Simulation summary

Formula; Symmetry; Case; Method; Calculated bandgap [eV]
potassium phosphide; P63/mmc, hexagonal; -; DFT (PBE); 0.29
ordered Cd0.5Hg0.25Zn0.25Te; P3m1, trigonal; P3m1-type order, 20% pairs of dissimilar atoms; HSE06@PBE; 0.92
TiSe; Pm-3m; -; DFT (r2SCAN); 0.00
SnSi7; Amm2; -1% biaxial strain in the (001) plane; PBEsol0; 1.35
Ba3In2O5Cl2; I4/mmm, tetragonal; -; HSE06+D3(BJ)-ATM; 3.08
ordered InP0.5Sb0.5; P-4m2, tetragonal; P-4m2-type order, 50% pairs of dissimilar atoms; LAK; 0.25
SnBiSbTe4; -; two-dimensional (2D) nanosheet, in-plane uniaxial ε = +3%, ⊥ shortest lattice translation, other dimensions kept constant; HSE06@PBE; 0.83
TaWCN; Pmm2, orthorhombic; +3% [001] uniaxial strain; DFT (r2SCAN); 0.00